Calculated properties

In3GaAl4Sb7As [Pm] by HSE => In3GaAl4Sb8–In3GaAl4As8 mixing energy (Pm endmembers as reference) 5.253 meV per atom